First-principles data

compound & space group & case & method & heat of formation [eV per atom] \\
\hline
ScIrAs & P4/nmm & - & r²SCAN+rVV10 & -1.01 \\
rhombohedral PdS₆Cl₂ & R-3m & NM calculation & vdW-DF3-opt2 & -0.14 \\
cubic CsSrBr3 & Pm-3m & - & r²SCAN+rVV10 & -2.26 \\
rhombohedral Ba₂Rh & R-3m & - & DFT (PBE) & -0.18 \\